First-principles data

[HSE06+BSE] CdTa2O6 [C2/m]: binding energy Eb of the lowest-energy direct exciton = 0.601 eV, RI at 589 nm (incl. excitons) = 2.147